Simulation summary

At the level of a mean-field microkinetic model on rev-vdW-DF2 (worse than guessing on published processes), thermal ALD, film: NbSi2, starting surface: NbSi2(10-12), Si-terminated, pulse sequence: Nb(CH3O)5, SiH2I2 (doses: 10 Pa for 2 s then 100 Pa for 10 s, with 5 s purges) (remark: this model missed its lab check; growth from the precursor alone may be false; the model has no sink for the precursor's carbon, so any that stays limits growth; some by-products' volatility is assumed; saturation is unsure, as dense layers rebuild the surface; no growth of NbSi2, with solid SiO2 favoured; that may be false, as this functional puts deposition too far uphill; not yet steady) shows a net areal density of Nb atoms added per cycle at 200 °C of 0.015 atoms/nm² and a net areal density of Si atoms added per cycle at 200 °C of 0.030 atoms/nm².